Calculated properties

## Zr2CaSrO6 (No. 31)
DFT-PBEsol results
ΔH_f: -3.41 eV per atom

## LuHI2 (No. 194)
r2SCAN+D3(BJ) results
ΔH_f: -1.48 eV per atom

## GaMgF5 (No. 2)
AM05 results
ΔH_f: -2.95 eV per atom

## SnMg2Si2O8 (No. 12)
DFT-PBEsol results
hole conductivity effective mass (directional harmonic mean): 2.802 m0

## epsilon-Cu3Sn (Pmmn)
DFT (r2SCAN) results
density of states N(E) averaged over approximately E_F ± 0.2 eV: 0.257 states/eV per atom

## H3Te2 (No. 1)
B3LYP results
calculated band-gap energy: 2.74 eV

## Pb4SSe2Te (No. 166), R3m order with 40% unlike pairs
DFT (LDA) results
remark: doubtful: it includes the strain energy of another functional's geometry
total energy with respect to the R3m configuration with 20% unlike-atom pairs: 0.290 meV per atom

## Al3In2AsP4 (No. 160)
DFT-PBEsol results
hole conductivity effective mass (directional harmonic mean): 0.254 m0
G_VRH: 37.77 GPa
modulus of elasticity (Hill average): 97.00 GPa
stiffness matrix element C11: 132.0 GPa
stiffness matrix element C12: 49.19 GPa

## SrBa2Te3 (P-3m1), on the lattice of SrPb2Te3
MS2 results
average electron effective mass: 0.31 m0

## BiMnAsO5 (No. 2)
hybrid DFT (HSE06) results
unit cell dimension a: 5.407 Å
lattice parameter b: 6.950 Å
lattice parameter c: 6.954 Å
volumetric mass density: 6.162 g/cm3
average nearest-neighbor distance: 1.844 Å

## PtPd2Au (P4/mmm), +1% biaxial strain in the (001) plane
HSE12s+SOC results
density of states N(E) averaged over approximately E_F ± 0.2 eV: 0.875 states/eV per atom
mean carrier speed at the Fermi energy: 3.766 10⁵ m/s
⟨σ_∥⟩ (tension positive): 1.294 GPa

## SiSn (No. 115)
GFN1-xTB (tight binding) results
G_VRH: 22.41 GPa
modulus of elasticity (Hill average): 60.69 GPa
stiffness matrix element C11: 104.9 GPa
stiffness matrix element C12: 43.22 GPa
stiffness matrix element C13: 58.21 GPa
stiffness matrix element C33: 94.68 GPa

## Pd2LaCaAs2 (No. 164)
MS-PBEl results
density of states N(E) averaged over approximately E_F ± 0.2 eV: 0.240 states/eV per atom

## S (No. 14), +2% biaxial strain in the (010) plane, other dimensions held
rev-vdW-DF2 results
remark: doubtful
hole conductivity effective mass (directional harmonic mean): 1.622 m0

## Sn2Cu4Sr (No. 140), -1.2% biaxial strain in the (001) plane
DFT (r2SCAN) results
perpendicular strain ε_⊥ along the (001) normal: 0.949 %

## CsGeO6Cl (No. 149), +0.8% uniaxial strain along [11-20]
optB88-vdW results
remark: doubtful
hole conductivity effective mass (directional harmonic mean): 5.715 m0